Computed values

We ran HISS on SnZr<sub>2</sub>Se<sub>3</sub>S<sub>3</sub> (#1) and found that its calculated smallest direct gap is 1.551 eV.
We ran MACE-MPA-0 (machine-learned potential) on TaIrCo (#194) and found that its formation energy is -0.5 eV/atom.
When Al<sub>2</sub>In<sub>2</sub>PAsSb<sub>2</sub> (#42) (+1% uniaxial strain parallel to [100]) is calculated with HSEsol, the lowest optical phonon at the zone centre (negative if imaginary) is 64.59 cm⁻¹.
We ran r2SCAN meta-GGA on BeCuP (R-3m) and found that its formation energy is -0.2 eV/atom.
We ran HSE06 hybrid DFT on AgSc<sub>2</sub>BiSe<sub>2</sub> (#119) and found that its calculated band gap is 1.8 eV.
We ran r2SCAN meta-GGA on TiSiO<sub>4</sub> (#109) and found that its volume is 9 Å³/atom.
When ordered BeS<sub>0.5</sub>Se<sub>0.5</sub> (#115) is calculated with r²SCAN+D3(BJ), the volume is 16 Å³/atom.
When Rh2PdSn (I4/mmm) is calculated with DFT (PBEsol), the volume is 15 Å³/atom.
When MgRuO<sub>4</sub> (#30) is calculated with HSE06 hybrid DFT (remark: doubtful: it relaxed to a cell whose proportions differ from the given one's by over 8%; without LO-TO splitting), the highest zone-center phonon is 814 cm-1.
We ran r2SCAN meta-GGA on AgSbAsF12 (P1) and found that its calculated band gap is 0.0 eV.
We ran HSE06 hybrid DFT on HfTi<sub>4</sub>Mn (#12) (under biaxial strain of -2.4% in the (001) plane) and found that its volume is 16 Å³/atom.
When ZrTe (#186) is calculated with r2SCAN meta-GGA, the density is 6.312 g/cm³, the mean distance to the nearest neighbour is 2.858 Å, the lattice constant a is 3.748 Å, the lattice constant c is 9.466 Å and the shortest distance from Zr to another atom is 2.858 Å.
When Co<sub>7</sub>Al (#225) is calculated with PET-OMat-S (machine-learned potential), the formation energy is -0.1 eV/atom.
We ran r²SCAN+SOC on Al<sub>3</sub>P<sub>2</sub>Sb (#115) and found that its volume is 23 Å³/atom.
When Ba<sub>2</sub>CN<sub>2</sub>Cl<sub>2</sub> (#12) is calculated with DFT (PBEsol) (remark: doubtful: two programs disagree under PBEsol), the hole mass (harmonic mean over directions) is 4.973 m_e.
When CoNi<sub>2</sub> (#69) is calculated with PET-OMat-S (machine-learned potential), the volume is 11 Å³/atom.
When Mg<sub>4</sub>GeS<sub>2</sub>O<sub>3</sub> (#8) is calculated with HSE12s, the calculated smallest direct gap is 3.016 eV.
We ran optB88-vdW on Al<sub>2</sub>Si<sub>2</sub>O<sub>7</sub> (#12) and found that its volume is 10 Å³/atom.
We ran r2SCAN meta-GGA on Ca<sub>2</sub>MgN<sub>2</sub> (#12) (under biaxial strain of -0.5% in the (001) plane) (remark: without LO-TO splitting) and found that its highest zone-center phonon is 573 cm-1.
When ZrGe (#225) is calculated with DFT (PBEsol), the electron-phonon coupling constant λ is 0.207 and the electrons' mean free path at 300 K is 12.09 nm.
When Hf3MoZr2C2N4 (Amm2) is calculated with r2SCAN meta-GGA (remark: doubtful), the spin polarisation near the Fermi level is 5.36 %.
We ran HSE06 hybrid DFT on Ba<sub>2</sub>SrCa<sub>7</sub>Zn<sub>2</sub> (#107) (at the lattice parameters of Ba<sub>2</sub>SrCa<sub>7</sub>Mg<sub>2</sub>) and found that its density of states within about 0.4 eV of the Fermi level is 0.881 states/eV per atom.
When YRu (#194) is calculated with MACE-MPA-0 (machine-learned potential), the elastic constant C44 is 28.51 GPa, the Poisson's ratio (Hill average) is 0.328, the longitudinal speed of sound in a polycrystal is 4.433 km/s, the transverse speed of sound in a polycrystal is 2.243 km/s and the elastic Debye temperature is 260.6 K.
When Na2BaSrAs2 (P-4m2) is calculated with LDA (VWN), the electron effective mass is 0.17 m_e.